Calculated properties

VSb₂ (vanadium diantimonide) in I4/mcm, tetragonal, (101) surface plane, 6.3 Å slab by PBEsol => magnetic moment 0.3 μB/atom
D023 ZrAl3 in I4/mmm, Hf substituting for Zr, 10% Hf by LAK => DOS near EF (about ±0.4 eV) 0.248 states/eV per atom
Si (silicon), P at a substitutional site (P_Si), x_P = 6.25% by PBEsol => length of lattice vector a 5.409 Å, average distance from the dopant site to its 4 nearest neighbors 2.356 Å, per-atom volume change ΔV/V0 -1.434 %
MoNiSi in F-43m, cubic, Co at the Ni position (Co_Ni), x_Co = 25% by revPBE => DOS near EF (about ±0.4 eV) 1.125 states/eV per atom, spin polarization near the Fermi level 23.47 %, total magnetization of the cell 4.569 Bohr magnetons, maximum local spin moment 0.736 Bohr magnetons